Calculated properties

crystal & system & functional & ground-state spin multiplicity \\
\hline
gaseous RhCp(C2Me2)(CO)⁺ & cation of: (2-butyne)(carbonyl)(cyclopentadienyl)rhodium & ωB97M-V//ωB97X-D3(BJ) & 2 \\